Simulation summary

Compound & Symmetry & System & Method & Result \\
\hline
trigonal RbZn2Sb2 (10-10) surface & P-3m1, No. 164 & - & r²SCAN & electron work function 3.35 eV \\
rhombohedral silicon dioxide & R-3c, No. 167 & compare: structure & PBEsol against the same structure relaxed again & PBEsol energy relative to the lower-energy structure in its trial report 39 meV/atom \\